Simulation summary

CuSbOS (R3m) by SevenNet-0 (machine-learned potential) → Hill shear modulus 8.28 GPa, E_Hill 23.52 GPa, C11 132.2 GPa, C12 123.2 GPa, C13 8.41 GPa, C33 40.51 GPa
Pb₂SnSe₃ (#164) by r2SCAN → Hill shear modulus 30.31 GPa, E_Hill 76.03 GPa, C11 89.73 GPa, C12 25.75 GPa, C13 38.92 GPa
Al₃PAsSb (#156) by LDA → Hill shear modulus 39.96 GPa, E_Hill 100.8 GPa, C11 129.8 GPa, C12 42.64 GPa, C13 36.18 GPa
ZrSF2 (P4/mmm) by r2SCAN → Hill shear modulus 43.71 GPa, E_Hill 113.9 GPa, C11 235.3 GPa, C12 11.46 GPa, C13 14.23 GPa
AlN (Fm-3m) by PBE → Hill shear modulus 220.8 GPa, E_Hill 509.9 GPa, C11 424.0 GPa, C12 157.3 GPa, C44 309.5 GPa [measured: AlN (P63mc): shear modulus 137 GPa (ceramic, 298 K, hot-pressed), Young's modulus 340 GPa]
β-MgPd₃ by EAM (force field) → Hill shear modulus 29.68 GPa, E_Hill 82.74 GPa, C11 148.0 GPa, C12 120.6 GPa, C44 49.43 GPa, VRH Poisson's ratio 0.394
Sr2TiNbO6 (P4/mmm) by MACE-MPA-0 (machine-learned potential) → Hill shear modulus 90.18 GPa, E_Hill 230.5 GPa, C11 331.1 GPa, C12 92.77 GPa, C13 97.54 GPa, C33 318.8 GPa
LiSrIn3P4 (P-43m) by MACE-MPA-0 (machine-learned potential) → Hill shear modulus 13.90 GPa, E_Hill 38.37 GPa, C11 69.08 GPa, C12 45.64 GPa, C44 15.58 GPa, VRH Poisson's ratio 0.380